Dy2Ni3B6 (Cmmm), compare: mixture by LDA (remark: 4f moments left out) => maximum local magnetic moment (LDA) 0.00 μB